compound; symmetry; case; method; remark; binding energy of the lowest-energy configuration found (positive = attractive) [eV]
copper; Fm-3m, #225; Ni_Cu-B_i pair, 108-atom host supercell; RPBE on rescaled r2SCAN geometries; "not checked against measurements; the lone B has another site of nearly the same energy"; 0.441